Q: What does r²SCAN give for cubic TiN in Fm-3m (strained along the (111) plane normal, no lateral cell relaxation) (remark: past the first instability in r2SCAN)?
A: The lowest normal-mode frequency of a small supercell at tensile strain ε = 15% (centre-of-mass translations omitted, negative for an unstable mode) is -2.56 THz, the lowest normal-mode frequency of a small supercell at tensile strain ε = 24% (centre-of-mass translations omitted, negative for an unstable mode) is -7.12 THz and the lowest normal-mode frequency of a small supercell at tensile strain ε = 36% (centre-of-mass translations omitted, negative for an unstable mode) is -13.70 THz.